{"compound": "Al2Mg5Sb6", "space_group": "Pbam", "method": "r2SCAN+rVV10", "E_form [eV atom⁻¹]": -0.31}
{"compound": "F6RuY", "space_group": "R-3", "method": "r²SCAN", "E_form [eV atom⁻¹]": -3.09}
{"compound": "AsIn3Se3", "space_group": "Cm", "method": "r2SCAN+rVV10", "E_form [eV atom⁻¹]": -0.57}
{"compound": "apatite-type strontium chlorovanadate", "method": "r²SCAN", "E_form [eV atom⁻¹]": -3.14}
{"compound": "AlMg2Rh4Sn", "space_group": "P4/mmm", "method": "r²SCAN", "E_form [eV atom⁻¹]": -0.79}
{"compound": "RhTi", "space_group": "Cmmm", "method": "r²SCAN", "E_form [eV atom⁻¹]": -0.81, "observed": "RhTi (phase not stated): formation enthalpy -143 kJ/mol (calorimetry at 1400 K, high-temperature mixing calorimetry)"}
{"compound": "F12Os2Ra", "space_group": "P-1", "method": "r2SCAN+rVV10", "E_form [eV atom⁻¹]": -2.51}
{"compound": "Sr2PdZn2", "space_group": "Amm2", "method": "r²SCAN", "E_form [eV atom⁻¹]": -0.38}
{"compound": "LiCu2Se2", "space_group": "P-3m1", "method": "r²SCAN", "E_form [eV atom⁻¹]": -0.55}
{"compound": "Mo3V4W4", "space_group": "I4/mmm", "method": "r²SCAN", "E_form [eV atom⁻¹]": -0.09}
{"compound": "BaCl6Na2Pb", "space_group": "R3", "method": "r2SCAN+rVV10", "E_form [eV atom⁻¹]": -2.14}
{"compound": "HfK2O6Te", "space_group": "Fm-3m", "method": "r²SCAN", "E_form [eV atom⁻¹]": -2.29}